Computed values

When Ac2AsTe (R-3m) is calculated with PBEsol, the heat of formation is -1.56 eV/atom.
When IMgO6Tl (P312, #149) is calculated with r²SCAN, the heat of formation is -1.07 eV/atom.
We ran PBE on Rb2Pt2Sn (Immm) and found that its heat of formation is -0.24 eV/atom.
We ran r²SCAN on YMgNi (P-62m) and found that its heat of formation is -0.26 eV/atom.
We ran HSE06+D3 on ordered K0.5Li0.5NbO3 (R3, #146) and found that its heat of formation is -2.60 eV/atom.
We ran vdW-DF-cx on BrCY (C2/m, #12) and found that its heat of formation is -1.18 eV/atom.
We ran r²SCAN on zirconyl sulfate (C2/c, #15) and found that its heat of formation is -2.36 eV/atom.
When CdO5Se2 (phase not stated) is measured, the formation enthalpy is -828 kJ/mol (298 K). We ran r²SCAN on CdO5Se2 (C2/c, #15) and found that its heat of formation is -0.97 eV/atom.
When thallium tetrafluoroaluminate (C2/c, #15) is calculated with r2SCAN+rVV10, the heat of formation is -3.29 eV/atom.
When BRb3S3 (P21/c, #14) is calculated with r2SCAN+rVV10, the heat of formation is -1.23 eV/atom.
We ran r²SCAN on BCaH7Sr (P21/c, #14) and found that its heat of formation is -0.53 eV/atom.
We ran r²SCAN on B2W5 (Cmmm, #65) (spin-restricted) and found that its heat of formation is -0.20 eV/atom.
Experiment gives NaOH (crystalline II) a formation enthalpy of -101.99 kcal/mol (298 K). When sodium hydroxide (Pbcm, #57) is calculated with r²SCAN, the heat of formation is -1.44 eV/atom.
When RhSn4 (P3121) is calculated with r²SCAN, the heat of formation is -0.22 eV/atom.
When Zn2P2O7 (C2/c) is measured, the formation enthalpy is -600 kcal/mol (single crystal, 298.15 K). We ran r²SCAN on zinc pyrophosphate (P21/c, #14) and found that its heat of formation is -2.18 eV/atom.
When Cs2GaLaS4 (C2, #5) is calculated with HSE06, the heat of formation is -1.46 eV/atom.
When NdPt3Si (P4mm) is calculated with r²SCAN, the heat of formation is -1.16 eV/atom.
When YRuIn (Pnma) is calculated with r²SCAN, the heat of formation is -0.42 eV/atom.
We ran r²SCAN on O5SbTa (P-1, #2) and found that its heat of formation is -2.28 eV/atom.
We ran PBE on Cs2Ga4Ir3Li (I4/mmm, #139) and found that its heat of formation is -0.20 eV/atom.
When N15Ti16 (P4/mmm, #123) is calculated with r²SCAN, the heat of formation is -1.91 eV/atom.
We ran r2SCAN+rVV10 on PbCdTeO6 (P312) and found that its heat of formation is -1.16 eV/atom.
We ran r²SCAN on Gd4K6O9 (P2/m, #10) and found that its heat of formation is -2.60 eV/atom.
We ran r²SCAN on GeSnY (Cmcm, #63) and found that its heat of formation is -0.68 eV/atom.